* Ca2H2(CN2) [P-3m1]: DFT-r2SCAN mean Bader effective charge Q_B of Ca 1.55 e, mean Bader effective charge Q_B of C 1.73 e, mean Bader effective charge Q_B of N -1.67 e, mean Bader effective charge Q_B of H -0.75 e